Calculated properties

Crystal; Symmetry; Theory; Formation energy [eV atom⁻¹]
tetragonal BaSr2LaIr; P4/mmm; DFT-r2SCAN; -0.24
tetragonal Ca2NiCu4Ga3; P-4m2; DFT-r2SCAN; -0.24
tetragonal MgPd12Bi3; P4/mmm; DFT-r2SCAN; -0.31
RhPd6Pt12; R-3; DFT-r2SCAN; -0.02
hexagonal Mg3PtIn3Ge2; P-62m; DFT-r2SCAN; -0.31
rhombohedral Sc3Pd4Ag; R-3m; DFT-r2SCAN; -0.79
monoclinic Y6Te5S; C2/m; r2SCAN+rVV10; -1.69
tetragonal Rb; I41/amd; DFT-r2SCAN; 0.06
monoclinic Tl3InCr2Se6; C2/m; r2SCAN+rVV10; -0.68
tetragonal Co3B; I-4; DFT-r2SCAN; -0.10
monoclinic PdSbO4; P2/c; DFT-r2SCAN; -1.01
hexagonal V4SiC2P; P-6m2; DFT-r2SCAN; -0.67
Ni8Rh; I4/mmm; DFT-r2SCAN; 0.00
Bi6AtO12; R-3; r2SCAN+rVV10; -1.14
tetragonal Nb5In2Ga; I4/mcm; DFT-r2SCAN; -0.17
orthorhombic TiGe; Pnma; DFT-r2SCAN; -0.63
Sr2LaPaAs4; P2/m; r2SCAN+rVV10; -1.51
tetragonal ZrRh4Al5; P4/mmm; DFT-r2SCAN; -1.03
triclinic C8H8Cl2N4Pd; P-1; r2SCAN+rVV10; -0.04
rhombohedral Na2Mn3Br6Cl2; R-3m; r2SCAN+U+rVV10; -1.49
Ni5Pd7; C2/m; DFT-r2SCAN; 0.01
K3CoCl5; I4/mcm; r2SCAN+U+rVV10; -1.85
tetragonal Ca5Zn2Sn; I4/mcm; DFT-r2SCAN; -0.41
Y6Mg23Ge; Fm-3m; DFT-r2SCAN; -0.16